Calculated properties

Calculations on intermetallic FeNiCu2 (P4mm) with PBEsol yield a total magnetic moment per atom of 0.73 μB/atom. Calculations on Sb2OS2 (C2/m) with OFR2 yield an average electron effective mass of 0.42 m_e. With r2SCAN, we obtain for La2NBi (P4/nmm) a mean atomic volume of 27.8 Å³/atom. With LDA, we obtain for Cd2BiPS6 (Cmc2_1) (remark: doubtful) a directionally averaged hole effective mass (harmonic mean) of 0.938 m_e. With PBEsol, we obtain for sodium copper manganese selenide (NaCuMnSe2) (Cm) (biaxial ε∥ = -0.8%, (001) plane) (remark: doubtful) a directionally averaged hole effective mass (harmonic mean) of 0.342 m_e. Calculations on MgPb4SSe4 (I4/m) (biaxial ε∥ = -0.5%, (001) plane) with LDA (remark: doubtful: the k-points may have missed a band edge, or a crossing of bands) yield a theoretical direct band gap of 0.889 eV. With LDA, we obtain for intermetallic FePt6Ni (P4/mmm) (biaxial ε∥ = +2%, (001) plane) a total magnetic moment per atom of 0.57 μB/atom. Calculations on 8H-silicon carbide (biaxial ε∥ = -0.8%, (11-20) plane) with mBJ yield a directionally averaged hole effective mass (harmonic mean) of 0.609 m_e. When unstrained SiC (α, hexagonal, P63mc) is measured, the hole mass is 1 m_e.